DFT results

Calculations on interstitial H near the interface of amorphous Al2O3 on β-Ga2O3(-201) (4.0 Å into the β-Ga2O3 from interface 2, bonded to 1 O at charge +1, bonded to 2 Ga at charge -1) with TASK (remark: one site in one model; shallow levels aren't counted) yield a stable charge with the Fermi level at the VBM of β-Ga2O3 of 1 e and a stable charge with the Fermi level at the CBM of β-Ga2O3 of -1 e.